Calculated properties

Within r²SCAN, BaPdAl3 in I4mm is found to have a width of hyperbolic range of 0.00 eV and a mean interband ε2 from 800 to 2500 nm of 36.